Within EAM (force field), Fe1 Ni2 Pt1 in Pmmm, no. 47 is found to have a V/N of 11.5 A^3/atom. As1 F1 Mo1 in R3m, no. 160 was studied in PBE+D3(BJ), where its V/N equals 16.0 A^3/atom. Within PBEsol, Ag2 As1 Cd2 O8 P1 in Amm2, no. 38 is found to have a heat of formation of -1.30 eV per atom. Within LDA, Ge1 Si2(112̄0) surface in P3m1, no. 156 (H-terminated 5.9 Å slab) is found to have a theoretical direct band gap of 1.427 eV. Within HSE06, 2H-zinc monosulfide(112̄0) surface (7.6 Å thick) is found to have a VBM depth below vacuum of 6.91 eV. Measurements on ZnS (phase not stated) find an ionisation energy of 7.5 eV (photothreshold). Within LDA, a Ge dopant on a Sb site in rhombohedral antimony(III) iodide (biaxial ε∥ = -0.5% on (0001), doping level 1/8) (remark: doubtful: it includes the strain energy of another functional's geometry) is found to have a substitution energy E_sub of 0.72 eV. A neutral B self-interstitial in As3 B1 Ga2 in P3m1, no. 156 (24-site supercell, all Δμ = 0 relative to the elemental phases) was studied in LDA (remark: doubtful: it includes the strain energy of another functional's geometry), where its formation enthalpy equals 2.05 eV. Within PBEsol, a (112̄0) slab of ZnGeN₂ (zinc germanium dinitride) in R3m, no. 160 (4.8 Å thick) is found to have a mean nearest-neighbour distance of 1.824 Å, a film thickness measured between the outermost atomic centers of 3.597 Å and a shortest interatomic contact of 1.745 Å. A neutral O monovacancy (3-fold site) in grattarolaite (Fe₃PO₇) (33-site supercell, all Δμ = 0 relative to the elemental phases) was studied in PBE (remark: not the ground state; doubtful), where its formation enthalpy equals 2.48 eV. Within PBEsol, the (100) surface of FeCoSi2 in P21 (4.4 Å film) is found to have an E_vac − EF of 4.62 eV. Within WC, Se1 Ta1 Te3 W1 in Pm, no. 6 is found to have a heat of formation of -0.25 eV per atom. Ga4 Ni3(001) surface in C2/m, no. 12 (4.6 Å thick) was studied in PET-OMat-S (machine-learned potential), where its γ_surf equals 1.06 J m⁻². Ge1 Pt2 Si1(100) surface in Pmma, no. 51 (4.9 Å thick) was studied in optB88-vdW, where its E_vac − EF equals 5.15 eV. The (001) surface of FeB in Cmcm (7.4 Å film) was studied in PBEsol, where its theoretical bandgap equals 0.00 eV. In the lab, bulk FeB (Pnma) shows a band gap of 0 eV (a metal, no gap). C1 Si3(112̄0) surface in P3m1, no. 156 (6.8 Å thick) was studied in RPBE, where its theoretical bandgap equals 0.22 eV. A sheet of SnBiSbTe4 in R3m (1 layer) was studied in LDA, where its CBM depth below vacuum equals 4.57 eV.